First-principles data

| compound | symmetry | case | theory | remark | calculated E_g^dir [eV] |
|---|---|---|---|---|---|
| SnHf2S6 | P-31m, #162 | freestanding sheet, number of layers: 2 | HSE12s | - | 2.062 |
| GaCsH4 | Pnma, #62 | (100) slab, d_slab = 14.8 Å | hybrid DFT (HSE06) | doubtful: the cells may differ in a second way, such as a distortion that only some of them made, so their differences needn't come from the stated change | 5.788 |
| BeH2 | I-42d, #122 | (110) slab, d_slab = 11.1 Å | hybrid DFT (HSE06) | - | 5.630 |
| HfAg2Cl6 | P-31m, #162 | freestanding sheet, number of layers: 3 | mTASK | - | 3.856 |